{"compound": "interstitial oxygen just below the aluminum (111) surface", "system": "2.0 O nm⁻², minimum-energy subsurface site no deeper than 2.15 Å", "method": "rev-vdW-DF2", "remark": "this method missed its lab check on pure metals", "absorption energy (O taken from gaseous H2O minus H2, negative if exothermic) [eV]": -1.42, "energy relative to O on the surface [eV]": 0.63}
{"compound": "*CH3C(CH2)CH3 → *CH3C(CH2)CH2 + *H over Ru(10-11)", "method": "harmonic transition-state theory on r2SCAN+rVV10//rev-vdW-DF2", "remark": "the same calculation in rev-vdW-DF2 missed its lab check on barriers", "log10 of the forward rate constant in s⁻¹ (200 °C)": 11.6, "log10 of the forward rate constant in s⁻¹ (300 °C)": 11.8, "log10 of the forward rate constant in s⁻¹ (400 °C)": 12.0, "log10 of the backward rate constant in s⁻¹ (300 °C, per site at unit coverages)": 4.0, "log10 of the reaction probability per collision from the gas (300 °C)": 0.0}
{"compound": "amorphous SiO2 surface with 4.1 OH nm⁻²", "system": "etch step (*O)Si(OH)3 + H2O(g) → *OH + Si(OH)4(g) (H2O breaking the last Si-O back bond, with a neighbouring group of the surface as the proton's relay; once the site has reacted with 1 H2O), starting geometry around one Si atom: Si-O bonds of 1.61, 1.62, 1.63 and 1.64 Å, in a cell of 1.45 nm²", "method": "r2SCAN+rVV10", "remark": "one patch of a glass that a learned potential made; one site of one small amorphous model; the surface is metastable, as it has a lower form", "zero-point correction to the activation barrier (from the adsorbed state) [eV]": -0.08, "zero-point correction to the transition-state energy (relative to the separated reactants) [eV]": 0.03, "zero-point correction to the adsorption energy before reaction [eV]": 0.11, "zero-point correction to the reaction energy (from the separated reactants to the separated products) [eV]": 0.00}
{"compound": "IrIn3", "space_group": "P42/mnm", "system": "r2SCAN structure", "method": "r2SCAN + spin-orbit coupling + Boltzmann transport with a constant relaxation time", "remark": "the same calculation in r2SCAN missed its lab check on Hall coefficients for a constant mean free path; the mean Hall coefficient's sign depends on the scattering that is assumed", "ordinary weak-field Hall coefficient at 295 K (negative if electron-like) (field along a) [×10⁻¹⁰ m³/C]": -1.31, "ordinary weak-field Hall coefficient at 295 K (negative if electron-like) (field along c) [×10⁻¹⁰ m³/C]": -27.9, "ordinary weak-field Hall coefficient at 295 K (negative if electron-like) (averaged over directions) [×10⁻¹⁰ m³/C]": -10.2}
{"compound": "a-InZnO (In:Zn = 1:3)", "system": "In atom (neighbours O at 2.06, 2.07, 2.17, 2.27, 2.36 and 2.46 Å; nearest metal Zn at 3.17 Å; 3.31 Å from the defect) at interstitial H (charge 0; as H on metal; nearest metals Zn at 1.7 Å, Zn at 2.1 Å, Zn at 2.8 Å, Zn at 3.0 Å and Zn at 3.1 Å)", "method": "r²SCAN", "remark": "a learned potential made the glass; the structure isn't a minimum in HSE06; this method's Ga and In couplings were 30 to 70% too small in two measured radicals; the isotropic part lacks core polarization; this form is never the stable one in HSE06", "isotropic ¹¹⁵In hyperfine coupling [MHz]": -27.0, "principal ¹¹⁵In hyperfine value (smallest in size) [MHz]": -26.5, "principal ¹¹⁵In hyperfine value (middle in size) [MHz]": -26.9, "principal ¹¹⁵In hyperfine value (largest in size) [MHz]": -27.5}
{"compound": "bare W(100) surface", "system": "one impact of a neutral 8 eV He atom, incident along the normal, on a line that passes 0.19 Å from W 1.5 Å below the top and 0.21 Å from W 4.7 Å below the top, slab at 0 K, depths below the host's highest atom, negative above it", "method": "r2SCAN molecular dynamics", "remark": "one trajectory, not a mean", "depth of the projectile (at 0.7 fs) [Å]": -2.82, "depth of the projectile (at 4 fs) [Å]": -2.17, "depth of the projectile (at 7.4 fs) [Å]": -1.52, "depth of the projectile (at 11.1 fs) [Å]": -0.88, "depth of the projectile (at 15.3 fs) [Å]": -0.24, "depth of the projectile (at 20.1 fs) [Å]": 0.22}
{"compound": "gaseous (cyclopentadienyl)tris(dimethylamido)hafnium (HfCp(NMe2)3)", "system": "N atom (bonded to 2 C and Hf; one of 3 alike), free molecule", "method": "PBEsol ΔSCF on r2SCAN+rVV10 geometries", "remark": "its lab check passed, but lacked some of these elements", "core-level N 1s binding energy (from the vacuum level, calibrated to one measured line) [eV]": 403.14, "core-level N 1s binding-energy shift (relative to N bonded to 3 H in gaseous NH3) [eV]": -2.38}
{"compound": "NH2/NH-terminated amorphous Si3N4 (4.3 NH2/nm², 4.3 NH/nm²)", "system": "SiH3Cl adsorbed, cell footprint 1.16 nm², gas pressure set to 10 Pa", "method": "transition-state theory on HSE06-D3(BJ)//r2SCAN+rVV10", "remark": "not checked against measurements; one patch of a glass that a learned potential made; the slab has a lower form", "log10 of the equilibrium fractional coverage by the intact molecule, ignoring reactions (250 °C)": -3.9}